Cd3Au4Zr2 in C2/m, no. 12 was studied in r2SCAN, where its average volume per atom equals 19.4 A^3/atom.
Within LDA, MnKC3N3 in Fm-3m, no. 225 (remark: doubtful: it includes the strain energy of another functional's geometry) is found to have a ΔHf of -0.24 eV per atom.